Task: estimate the r²SCAN result for MoTa2VC2 in No. 6.
Answer: enthalpy of formation -0.54 eV per atom